Computed values

| compound | space group | case | method | remark | result |
|---|---|---|---|---|---|
| wurtzite ZnO | P63mc | P on O's site, neutral, 1 unpaired electron | hybrid DFT (HSE06) | - | on-site spring constant k_min of phosphorus in the most compliant direction 9.3 eV/Å²; P self-force constant in the principal direction of intermediate stiffness 11.8 eV/Å²; largest eigenvalue of the on-site force-constant matrix of P 13.3 eV/Å² |
| gas-phase dissociation Ir(MeCp)(CO)2 → Ir(CO)2 + MeCp | - | - | B2GP-PLYP-D3(BJ)//ωB97X-D3(BJ) | not checked against measurements | energy required to break the bond at T = 0 K 4.39 eV |
| 4H-SiC | P6_3mc | vacancy on the silicon sublattice neighboring a titanium-for-silicon substitution, 4H polytype, charge -3, spin 1/2, on the hexagonal site of Si and the quasi-cubic site of Si, about C1 symmetry, nucleus: Si with 4 C at 1.83 to 1.91 Å, 1.83 Å from the atom with the most spin, the higher in isotropic coupling's size of 2 such | hybrid DFT (HSE06) | the isotropic part lacks core polarization | ²⁹Si Fermi contact term 33.4 MHz; A_dip(²⁹Si) (A∥ = A_iso + 2A_dip) 0.89 MHz |
| the reaction Ta(CH3)3Cl2* + H* → Ta(CH3)2Cl2* + CH4* on Al-terminated Al3Ta(110) | - | - | r2SCAN+rVV10//rev-vdW-DF2 | the same calculation in rev-vdW-DF2 missed its lab check; an adsorbed state has a lower form, perhaps behind a barrier; a lower minimum lies just before the saddle | activation barrier from reactants adsorbed at infinite separation 0.12 eV |
| the gas-phase reaction GaF3(NHMe2) → GaF3 + HNMe2 | - | - | a collision-limit estimate on ωB97M(2)//PBE0-D3(BJ) | not checked against measurements | common logarithm of an upper bound on the high-pressure-limit rate constant in s⁻¹ at 200 °C -1.6; common logarithm of an upper bound on the high-pressure-limit rate constant in s⁻¹ at 300 °C 1.8; common logarithm of an upper bound on the high-pressure-limit rate constant in s⁻¹ at 400 °C 4.2 |
| hexagonal TaN | P-6m2 | freestanding 0.72-nm-thick (0001)-oriented thin film, conduction along [1-100] at 300 K, ordered array of 6.7 oxygen adatoms per nm² on the upper face of 5 atomic layers ending in tantalum on both sides | PBEsol on rescaled r2SCAN geometries | not checked against measurements; a slightly lower magnetic state may exist | ballistic electrical conductance per unit transverse length 7.35 G₀/nm; Sharvin conductance per unit cross section GSh/A 0.793 ×10¹⁵ S/m²; ballistic conductance per unit area relative to bulk 17.1; electrical conductivity normalized to the bulk value for the same constant relaxation time 15.9 |
| reaction Mo((CH3)3CN)2* + O* → Mo(CH3C(CH2)(CH3)N)((CH3)3CN)* + OH* on Mo(110) | - | - | harmonic transition-state theory on r2SCAN+rVV10//rev-vdW-DF2 | the same calculation in rev-vdW-DF2 missed its lab check on barriers; a ligand is bound by another atom than usual | log₁₀(k1/s⁻¹), forward step, per site with θ = 1 for each adsorbed reactant, T = 200 °C -0.9; log₁₀(k1/s⁻¹), forward step, per site with θ = 1 for each adsorbed reactant, T = 300 °C 1.5; log₁₀(k1/s⁻¹), forward step, per site with θ = 1 for each adsorbed reactant, T = 400 °C 3.2; log10 of the reverse rate coefficient in s⁻¹ per surface site at 300 °C, for unit coverages of the reacting species 5.4 |
| hydroxylated (101) surface of α-cristobalite SiO2, 4.9 OH nm⁻², all single silanols | - | reaction O-AlMe(OiPr)* → O-AlMe(OH)* + MeCH=CH2 (alkene elimination; following O-H* + AlMe2(OiPr) → O-AlMe(OiPr)* + CH4; the grafted Al is bonded to one O and one OH of the surface), 1.63 nm² slab cell | RPBE//r2SCAN+rVV10 | not checked against measurements | activation energy 1.95 eV; activation energy of the reverse reaction starting from the adsorbed products 1.23 eV |